Simulation summary

ordered Ga0.25Al0.75N (Pm) by hybrid DFT (HSE06) => mean atomic volume 10.6 Å³/atom